Compound & Case & Method & Remark & N 1s binding energy (referenced to the vacuum level of the adsorbate-free surface, calibrated to one measured line) [eV] \\
\hline
bare InP(110) & N atom (in H3N2; bonded to H and N, and to In of the surface) of the adsorbed product of the step N2H4 → NHNH2* + H* (N2H4 dissociates at a bond to H), coverage 0.68 per nm² & PBEsol ΔSCF on r²SCAN+rVV10 geometries & its lab check passed, but had no case like this; the product may have lower forms & 402.79 \\
amorphous Al2O3 surface with OH at an areal density of 7.2 nm⁻² & N atom (bonded to 2 C and Mo, and to Al of the surface) of intact adsorbed Mo(NtBu)2(NMe2)2, coverage 0.45 per nm² & HSE06 ΔSCF on r²SCAN+rVV10 geometries & its lab check passed, but had no case like this; one small patch, and a learned potential made the glass; the surface is metastable, as it has a lower form; at best metastable, as a reacted form is lower; a bond of the surface opens & 404.09 \\